Computed values

Formula & System & Method & Remark & Result \\
\hline
reaction AlH3(N(CH3)3)* → AlH3* + N(CH3)3* on Al-terminated RuAl(100) precovered with 14.9 Al per nm² & periodic surface cell of 1.07 square nanometres & optB88-vdW//rev-vdW-DF2 & the same calculation in rev-vdW-DF2 missed its lab check on clean surfaces' barriers; the barrier may be far too high, as the path may not begin at the reactant's lowest pose; the layer is metastable; only an estimate, as no saddle converged & saddle-point energy with respect to the gaseous reactant -0.51 eV; ΔE$_{TS}$ relative to the clean surface (gas-phase reference for both) 0.82 eV \\
bare Ir(111) slab & C atom (in C14H17Ru; bonded to 3 H and C) of the adsorbed product of the step Ru(EtCp)2 → C14H17Ru* + H* (Ru(EtCp)2 dissociates at a C-H bond of an ethyl's CH3), surface coverage 0.98 nm⁻² & r²SCAN+rVV10 & the product may have lower forms & bond length d(C-H) 1.09 Å; C–C bond length 1.53 Å; perpendicular height above the outermost heavy atom of the adsorbate-free substrate 3.9 Å \\
a shorted capacitor of tetragonal (P4mm) PbTiO3 (001) between Pt(001) electrodes & 16 cation planes thick, ending in TiO2 below and PbO above, fcc Pt strained to fit the film, abrupt single-domain model & r²SCAN+rVV10 & not checked against measurements; a band edge is near the Fermi level in r2SCAN+rVV10, so carriers may spill into the film; such voltages were far off in lab checks, mostly with the wrong sign & V$_{bi}$ at D = 0 (top electron barrier minus bottom) 0.60 V \\
interface between Si$_2$N$_2$O and Si(001) & Si dangling bond (backed by three Si, a centre of the Pb family) near the interface, depth in Si = 0.9 Å, relative to interface 1 & TASK & one site in one model; the same calculation in HSE06 failed its lab check & ε(0/-1) − E$_{VBM}$, Si 0.98 eV \\